DFT results

## gaseous Co(acac)(C4H6), name: (acetylacetonato)(butadiene)cobalt
ωB97M-V//ωB97X-D3(BJ) results
remark: a ground state's spin is unsure
C 2p share of the extra electron's orbital in the relaxed anion: 76 %
Co 3d share of the extra electron's orbital in the relaxed anion: 7 %
Co 4s share of the extra electron's orbital in the relaxed anion: 7 %
root-mean-square radius of the extra electron's orbital in the relaxed anion: 2.0 Å

## gaseous W(CO)4(NMe3), name: tetracarbonyl(trimethylamine)tungsten
ωB97M-V//ωB97X-D3(BJ) results
C 2p share of the extra electron's orbital in the relaxed anion: 40 %
W 5d share of the extra electron's orbital in the relaxed anion: 24 %
O 2p share of the extra electron's orbital in the relaxed anion: 16 %
C 2s share of the extra electron's orbital in the relaxed anion: 5 %
W 6s share of the extra electron's orbital in the relaxed anion: 4 %
share of the extra electron's orbital in the relaxed anion that lies outside the free atoms' occupied shells: 9 %

## gaseous Sc(OAc)3, name: tris(acetato)scandium
ωB97M-V//ωB97X-D3(BJ) results
remark: the ion is at best metastable
C 2p share of the extra electron's orbital in the relaxed anion: 47 %
O 2p share of the extra electron's orbital in the relaxed anion: 25 %
C 2s share of the extra electron's orbital in the relaxed anion: 7 %
H 1s share of the extra electron's orbital in the relaxed anion: 6 %
Sc 3d share of the extra electron's orbital in the relaxed anion: 5 %
share of the extra electron's orbital in the relaxed anion that lies outside the free atoms' occupied shells: 7 %